Calculated properties

CaY2Ge4O12 (Cmme) by HSE06 -> net moment 0.00 μB/atom
CuMg7Sc16O32 (P-43m) by r2SCAN0 (remark: the magnetic order is undecided) -> net moment 0.02 μB/atom
NbCoSn (F-43m) by r2SCAN+rVV10 -> net moment 0.00 μB/atom
Ag$_{16}$Hg$_8$Ge$_7$ReO$_{32}$ (P1) by r2SCAN -> net moment 0.00 μB/atom
ZnInAsTe (Pmn2$_1$) by r2SCAN+rVV10 -> net moment 0.00 μB/atom
Th$_2$PdSi$_3$ (Fmmm) by r2SCAN+rVV10 -> net moment 0.00 μB/atom
Na$_2$FeF$_5$ (C2/c) by HSE06 -> net moment 0.00 μB/atom
SrMg(CO3)2 (R-3c) by r2SCAN -> net moment 0.00 μB/atom